Simulation summary

Au1 Nb1 Ti1 in No. 129
functional: SevenNet-l3i5 (machine-learned potential)
bulk modulus: 134 GPa

Ag1 Ga2 Li1 Te4 in No. 82
functional: MACE-MPA-0 (machine-learned potential)
bulk modulus: 30 GPa